Simulation summary

compound, system, theory, remark, stable charge state across the a-InGa₃Zn₂O₈ band gap [e]
V_O near the a-HfO₂/a-InGa₃Zn₂O₈ interface, "at a depth of 0.7 Å in amorphous InGa₃Zn₂O₈ from interface 2, with 1 Ga, 1 Hf and 1 Zn nearest neighbors", HSE06 hybrid DFT, one site in one model; shallow levels aren't counted; a lower structure may be missing, 2
aluminum substituting for gallium near the interface of amorphous Al₂O₃ on amorphous InGa₃Zn₂O₈, 2.1 Å from interface 1 on the amorphous InGa₃Zn₂O₈ side, TASK, one site in one model; shallow levels aren't counted, 0.00